{"formula": "ordered Hf0.5Zr0.5O2", "sg": "No. 7", "case": "(Sc_Hf + H_i) complex, ferroelectric orthorhombic phase with alternating (001) planes of Hf and Zr, q = +1, S = 1/2, near-C1 symmetry", "xc": "PBEsol on HSE06 geometries", "net spin on all the H atoms [electrons]": 0.00, "net spin on all the Hf atoms [electrons]": -0.01, "net spin on all the O atoms [electrons]": 1.04, "net spin on all the Sc atoms [electrons]": -0.01, "net spin on all the Zr atoms [electrons]": -0.02}
{"formula": "4H-SiC", "sg": "P63mc", "case": "Be on Si's site next to Sc on Si's site, 4H polytype, charge -2, spin 1/2, on the hexagonal site of Si and the quasi-cubic site of Si, about Cs symmetry, nucleus: Be with 4 C at 1.87 to 1.92 Å, part of the defect, 1.88 Å from the atom with the most spin", "xc": "HSE06", "net p spin on the atom (in its PAW sphere) [electrons]": 0.002}
{"formula": "Ru", "sg": "P63/mmc", "case": "Mn-H pair (Mn on Ru's site and interstitial H), 96-site supercell, 4.48 Å apart, sharing 1 host neighbour, H beside 6 Ru", "xc": "r2SCAN", "remark": "the functionals find different magnetic states; this functional magnetizes the host in some of these cells, perhaps spuriously", "magnetic moment of Mn [μB]": 3.17, "magnetic moment of H [μB]": 0.00}
{"formula": "polar orthorhombic (Pca21) Hf0.75Zr0.25O2 with Ge on 6.25% of the cation sites", "case": "stress-free, one quasi-random Hf23Zr7Ge2O64 cell, uniform polarization reversal through the tetragonal structure", "xc": "r2SCAN", "remark": "not checked against measurements", "switching barrier [meV per formula unit]": 34.8, "energy of the reversed state relative to the start, with the dopants left in place [meV per formula unit]": 8.5, "spontaneous polarization (half the charge switched along c) [μC/cm²]": 42.1}
{"formula": "ferroelectric o-phase (Pca21) ZrO2 (001) layer between two grounded W (110) contacts", "case": "8 cation planes thick, bcc W strained to fit the film, abrupt single-domain model, polarization counted from cubic fluorite, with 1/2 O removed for each outermost cation at its top interface, polarized away from the top interface, planes counted from the interface that the polarization points away from", "xc": "r2SCAN+rVV10", "remark": "not checked against measurements", "mean cation Bader charge in cation plane 7 [e]": 2.67, "mean cation Bader charge in cation plane 8 [e]": 2.28}
{"formula": "fluorinated monoclinic HfO2(-111) at a coverage of 18.3 F nm⁻²", "case": "one impact of a neutral 25 eV Cl atom, normal incidence, aimed 0.1 Å from the highest Hf atom, on a line passing 0.54 Å from an F 1.8 Å above the top and 0.10 Å from an Hf at the top, slab at 0 K, at the moment of greatest force on the projectile", "xc": "RPBE on r2SCAN geometries", "remark": "not checked against measurements; one trajectory, not a mean", "potential energy (relative to the slab at rest and the projectile far away) [eV]": 9.83}
{"formula": "2H-AlN", "case": "Sb_N, charge +3, spin 3/2, about C3v symmetry, nucleus: Al with 4 N at 1.85 to 1.91 Å, 4.93 Å from the atom with the most spin, mean of 6 alike", "xc": "HSE06", "remark": "the ground state is unsure; the isotropic part lacks core polarization", "principal ²⁷Al hyperfine value (smallest in size) [MHz]": 1.30, "principal ²⁷Al hyperfine value (middle in size) [MHz]": 1.34, "principal ²⁷Al hyperfine value (largest in size) [MHz]": 3.39}
{"formula": "solid Fe3(CO)9S2", "case": "molecular crystal, space group P-1, 2 formula units per primitive cell", "xc": "rev-vdW-DF2", "mean Fe-C bond length [Å]": 1.776, "mean Fe-S bond length [Å]": 2.239, "mean bridged Fe-Fe distance [Å]": 2.593, "shortest intermolecular O-C contact [Å]": 3.16, "shortest intermolecular S-O contact [Å]": 3.35, "shortest intermolecular O-O contact [Å]": 2.99}
{"formula": "hydroxylated w-ZnO(10-10) (3.0 terminal OH, 3.0 bridging OH and 3.0 H2O per nm²)", "case": "reaction O-H* + Hf(NMe2)4 → O-Hf(NMe2)3* + HNMe2 (first ligand exchange), cell cross-section 1.34 nm² parallel to the surface", "xc": "r2SCAN+rVV10", "length of the new Hf-O bond in the product [Å]": 2.27}
{"formula": "diamond cubic Si", "case": "(Pt_Si + Te_Si) complex, charge +1, spin 1/2, about Cs symmetry, nucleus: Si with 4 Si at 2.35 to 2.37 Å, 3.88 Å from the atom with the most spin, mean of 2 alike", "xc": "HSE06", "remark": "the isotropic part lacks core polarization", "principal ²⁹Si hyperfine value (smallest in size) [MHz]": -28.2, "principal ²⁹Si hyperfine value (middle in size) [MHz]": -29.5, "principal ²⁹Si hyperfine value (largest in size) [MHz]": -43.9}
{"formula": "reaction SiF* → F* + Si* on Si-terminated HfSi(210) (axes b < c < a)", "xc": "r2SCAN+rVV10//rev-vdW-DF2", "remark": "the same calculation in rev-vdW-DF2 missed its lab check", "activation barrier from the adsorbed reactant [eV]": 0.19}
{"formula": "clean m-ZrO2(-111)", "case": "ligand transfer O* + COCl2 → O-COCl* + Cl*, which hands Cl to a top Zr atom (originally bonded to 6 O), simulation cell with a 1.33 nm² cross-section parallel to the surface", "xc": "rev-vdW-DF2//r2SCAN+rVV10", "remark": "not checked against measurements", "adsorption energy before reaction (negative if bound) [eV]": -0.70, "reaction energy (from the separated reactants to the product) [eV]": -2.51}